First-principles data

[r²SCAN+rVV10 on r²SCAN geometries] TiN (titanium mononitride) (No. 225), decohesion at a (100) layer of tantalum atoms substituting for titanium, 2.79 Ta per nm² or 1 per 4 primitive cells of the plane, neutral cell, cut between atomic planes 2.12 Å apart, with Ti and N outermost on both sides (remark: not checked against measurements): change in unrelaxed cleavage energy per Ta atom with respect to the pristine crystal = -0.06 eV, σ_max of the rigid traction–separation curve (estimated at the r²SCAN peak position) = 34.3 GPa, relative change in maximum cleavage stress with respect to the pristine crystal, estimated at the separation where the r²SCAN traction peaks = 0.9 %